bare Ir(111), surface Ir atom (bonded to 9 Ir, and to C of the adsorbate; 0.2 Å above the adsorbate-free surface's top heavy atom) beside the adsorbed product of the step W(CO)6 → W(CO)5* + CO*, coverage 0.98 per nm² by r2SCAN on r2SCAN+rVV10 geometries (remark: the product may have lower forms) -> ground-state q_Bader(Ir) 0.10 e, Bader charge of Ir with the core hole (hole charge included) -0.06 e